{"compound": "rutile TiO2", "space_group": "P42/mnm", "system": "interstitial H, net spin 0 μB at charge +1 and 1 μB at charge 0", "method": "HSE06", "remark": "depends on the cell's size; such values missed their lab check", "E_rel (q = +1, from the q = 0 geometry) [eV]": 1.00, "Huang–Rhys factor on the q = +1 potential energy surface, starting from the q = 0 structure": 28, "accepting-mode phonon energy ħΩ for charge state +1, along the +1/0 configuration coordinate [meV]": 29, "accepting-mode phonon energy ħΩ for charge state 0, along the +1/0 configuration coordinate [meV]": 27}
{"compound": "ordered inverse spinel dizinc stannate", "space_group": "P4₁22", "system": "Be incorporated on the Sn sublattice", "method": "HSE06", "remark": "the host's gap may be too narrow", "trap level Et − Ev (+2/+1) [eV]": 0.90, "trap depth Ec − Et (+2/+1) [eV]": 2.41}
{"compound": "dissociation of adsorbed NH₃ into adsorbed NH₂ and H on the Ru(0001) surface precovered with 1.9 MeCp ligands per nm²", "system": "supercell area of 1.59 nm²", "method": "r2SCAN+rVV10//rev-vdW-DF2", "remark": "the same calculation in rev-vdW-DF2 missed its lab check on clean surfaces' barriers", "activation barrier relative to the adsorbed reactant [eV]": 1.08, "reverse reaction barrier with respect to separately adsorbed products [eV]": 1.54}
{"compound": "reaction Ir(MeCp)(cod)* → Ir(cod)* + (MeCp)* on Ir(211) precovered with 5.5 H per nm²", "system": "1.82 nm² cell, cod: 1,5-cyclooctadiene", "method": "RPBE//rev-vdW-DF2", "remark": "any barrier to entering the layer is left out", "apparent activation energy relative to the gas-phase reactant [eV]": 0.20}
{"compound": "second intermediate along the reaction coordinate for Ga–As cleavage by HF₂⁻ in water (GaAs modeled as a Ga(OH)₂(H₂O)-AsH₂ cluster)", "system": "3 further explicit waters, etchant at 1 mol/L, a path on which the metal first binds the new group; at this point: with the bond whole and a new group other than water on the metal", "method": "B3LYP-D4/C-PCM", "Ga–As distance to the leaving group [angstrom]": 2.848, "angle between the newly bound group and the leaving group at the reaction center [°]": 178}
{"compound": "amorphous Ga-Zn oxide (Ga:Zn = 1:2)", "system": "Ga atom (bonded to 4 O; 3.21 Å from the defect) at an O vacancy (charge +2; the missing O was bonded to 1 Ga and 2 Zn; nearest metals Zn at 1.9 Å, Ga at 2.2 Å, Zn at 2.6 Å, Ga at 3.2 Å and Ga at 3.9 Å)", "method": "HSE06 on r2SCAN geometries", "remark": "such values missed their lab check; a learned potential made the glass; includes a lasting rearrangement of the glass", "gallium-71 quadrupolar coupling C_Q [MHz]": -19.0}
{"compound": "clean TiN(100) surface", "system": "ordered monolayer of the carboxylic acid C7H5F9O2 (R-COOH → RCOO* + ½ H2, R = 1H,1H,2H,2H-perfluorohexyl), surface density 2.8 molecules per nm², 1 in each cell", "method": "BEEF-vdW on rev-vdW-DF2 geometries", "remark": "this kind of calculation missed its lab check; such changes were mostly too negative", "work function difference (coated minus uncoated) [eV]": 0.88}
{"compound": "Cl transfer to the surface (SiH₂Cl₂* → SiH₂Cl* + Cl*) on the Si-terminated NbSi₂(101̄2) slab with a preadsorbed Nb layer of 16.9 atoms nm⁻²", "system": "supercell area of 1.53 nm²", "method": "harmonic transition-state theory on optB88-vdW//rev-vdW-DF2", "remark": "the same calculation in rev-vdW-DF2 missed its lab check on clean surfaces' barriers; the surface itself rearranges; an adsorbed state may be short-lived; it may split as it lands; the layer has a lower arrangement that the search missed; the layer is metastable; further bonds break past the saddle", "log10(kf/s⁻¹) at 200 °C": 12.7, "log10(kf/s⁻¹) at 300 °C": 12.6, "log10(kf/s⁻¹) at 400 °C": 12.6}
{"compound": "copper", "space_group": "Fm3̄m", "system": "platinum atoms randomly occupying copper lattice sites, 12.0 for every 100 atomic sites of the perfect crystal", "method": "GGA-PBEsol", "RMS atomic displacement from lattice sites [angstrom]": 0.06, "max. principal strain vs. ideal crystal of equal volume, any cell, ±2 % points [%]": 0.5}
{"compound": "oxygen-vacancy–sulfur complex near the interface of an amorphous La₂O₃ film on amorphous SiO₂", "system": "0.5 Å deep in a-La₂O₃, measured from interface 1", "method": "HISS", "remark": "one site in one model; a metastable level in HSE06; includes a wider rearrangement of the stack; its depth differs with its charge; the same calculation in HSE06 missed its lab check", "(-1/-2) charge transition level above the VBM of amorphous La₂O₃ [eV]": 3.58}
{"compound": "amorphous In-Ga mixed oxide with a molar In-to-Ga ratio of 1:5", "system": "Ga atom (bonded to 4 O; 2.73 Å from the defect) at an O vacancy holding one H (charge +1; as H on metal; the missing O was bonded to 1 In and 2 Ga; nearest metals Ga at 1.6 Å, In at 2.3 Å, Ga at 2.7 Å, Ga at 2.9 Å and Ga at 3.2 Å)", "method": "r²SCAN", "remark": "not checked against measurements; a learned potential made the glass; includes a lasting rearrangement of the glass; without the cell's charged background, about 0.2 eV higher per unit of positive charge; with the core hole its sign may differ", "initial-state Ga 1s core-level shift (CLS) from the mean Ga binding energy in the defect-free film [eV]": 0.24, "initial-state chemical shift of the Ga 1s XPS binding energy from the same atom's defect-free value [eV]": 0.35}
{"compound": "β-Si₃N₄(0001) (NH₂: 6.0/nm², NH: 6.0/nm²)", "system": "reaction N-SiH(NH2)(NMe2)* + NH3 → N-SiH(NH2)2* + HNMe2 (co-reactant's ligand exchange; following N-H* + SiH(NMe2)3 → N-SiH(NMe2)2* + HNMe2 and then N-SiH(NMe2)2* + NH3 → N-SiH(NH2)(NMe2)* + HNMe2; the grafted Si is bonded to one NH of the surface), cell area 1.50 nm²", "method": "transition-state theory on RPBE//r2SCAN+rVV10", "remark": "r2SCAN+rVV10 missed its lab check on barriers", "log10 of the gas-surface reaction rate per available site (s⁻¹) at a reactant partial pressure of 1 Torr and 100 °C": -20.2, "log10 of the gas-surface reaction rate per available site (s⁻¹) at a reactant partial pressure of 1 Torr and 200 °C": -15.6, "log10 of the gas-surface reaction rate per available site (s⁻¹) at a reactant partial pressure of 1 Torr and 300 °C": -12.6, "log10 of the gas-surface reaction rate per available site (s⁻¹) at a reactant partial pressure of 1 Torr and 400 °C": -10.4}